tin telluride (SnTe) [Cmcm] was studied in PET-OMat-S (machine-learned potential) (remark: doubtful: it includes the strain energy of another functional's geometry), where its formation energy equals -0.3 eV per atom. Experimentally, SnTe (Fm-3m) has a formation enthalpy of -59.4 kJ/mol.
A two-dimensional (2D) nanosheet of tungsten ditelluride (WTe2) was studied in PBE0@PBE, where its ionization potential equals 5.2 eV.
InGa2AlSb4 [Pmm2] (-2.25% biaxial strain in the (100) plane, other dimensions held) was studied in PW91, where its theoretical band gap equals 0.4 eV.
yttrium tantalate (YTaO4) [I-4m2] was studied in DFT (LDA), where its static dielectric constant equals 87.
Within DFT-PBE, ordered In0.8Al0.2P0.8As0.2 [Imm2] is found to have a mean electron effective mass of 0.06 electron masses.
Nb2CTi [R-3m] was studied in SevenNet-0 (machine-learned potential), where its elastic constant C44 equals 18.84 GPa, its Poisson's ratio (Hill average) equals 0.400, its longitudinal speed of sound in a polycrystal equals 5.713 km/s, its transverse speed of sound in a polycrystal equals 2.329 km/s and its elastic Debye temperature equals 317.9 K.
Within DFT (r2SCAN), AlGaS3 [R32] is found to have a hole mass (harmonic mean over directions) of 0.627 m_e.
ordered Ge0.75Si0.25 [P-4m2] (-1% biaxial strain in the (100) plane) was studied in PET-MAD-S 1.6 (machine-learned potential), where its volume equals 22 Å³ per atom.
Within PET-OMAD-S (machine-learned potential), CuAu-ordered Al0.5In0.5As [P-4m2] (+0.8% uniaxial strain along [110]) is found to have an energy relative to the unstrained cell of 0.246 meV/atom and a uniaxial stress, positive in tension of 0.404 GPa.
Within DFT-PBEsol, FeCo [Imma] is found to have a density of states within about 0.4 eV of the Fermi level of 1.216 states/eV per atom, a spin polarisation near the Fermi level of -47.95 % and a largest spin moment on one atom of 2.572 μB. In experiments on FeCo (Pm-3m), the ordered moment is 2.8 μB (for Fe, ordered alloy, approximate, neutron diffraction and magnetization).
NiCo2Ir [R-3m] was studied in r2SCAN+rVV10 (remark: not the ground state), where its density of states within about 0.2 eV of the Fermi level equals 1.100 states/eV per atom, its mean Fermi velocity equals 3.132 10⁵ m/s, its spin polarisation near the Fermi level equals -69.40 % and its largest spin moment on one atom equals 2.037 μB.
HfNbC2 [R-3m] was studied in DFT-PBE, where its formation energy equals -0.8 eV per atom.